compound	symmetry	functional	remark	magnetic moment [μB per atom]
tetragonal AlNi2SrSi	P4/nmm, tetragonal	r²SCAN	-	0.00
trigonal RhPdTe2	P-3m1, trigonal	r²SCAN	-	0.00
orthorhombic CdS2	Pbca, orthorhombic	r2SCAN+rVV10	-	0.00
rhombohedral BiPb2KSe4	R-3m, rhombohedral	r²SCAN	-	0.00
monoclinic Sr23SiO24	Pm, monoclinic	r²SCAN	-	0.00
cubic ReLa2H6	Fm-3m, cubic	r²SCAN	-	0.00
monoclinic NaLa23V7O48P	Pm, monoclinic	HSE06	the magnetic order is undecided	0.17
tetragonal Zn2CdMgS4	I-42m, tetragonal	r²SCAN	-	0.00
monoclinic GaTeI	P21/c, monoclinic	r2SCAN+D4	-	0.00
orthorhombic SnTi2O5	Cmcm, orthorhombic	HSE06	-	0.00
ScGaTe3	Pnma	r²SCAN	-	0.00
Ti2Bi	I4/mmm	r2SCAN+rVV10	the magnetic order is undecided	0.00
cubic zinc selenide	Pm-3n, cubic	r2SCAN+rVV10	-	0.00
orthorhombic AlMgSbTe	Pmn21, orthorhombic	HSEsol	-	0.00
rhombohedral TiAl2MgO6	R3, rhombohedral	r2SCAN+U	-	0.00
tetragonal PdRe4Ta2Ti3	P4/mmm, tetragonal	r²SCAN	-	0.00
tetragonal BiSr2	I4/mmm, tetragonal	r²SCAN	-	0.00
trigonal AlCs9Te2F8	P-3m1, trigonal	HSE06	-	0.00
tetragonal Al2CTe	I-42d, tetragonal	HSE06+D3	-	0.00
orthorhombic Sc5SiSb4	Cmcm, orthorhombic	r²SCAN	-	0.00
triclinic TcMo7Zn23CuN32	P1, triclinic	r2SCANh	-	0.00
tetragonal Ga5CuTi2	P4/mmm, tetragonal	r²SCAN	-	0.00
Cd3Sb2O6	Pbam	r²SCAN	-	0.00
orthorhombic Nb7Ti3B20	Pmmm, orthorhombic	r²SCAN	-	0.00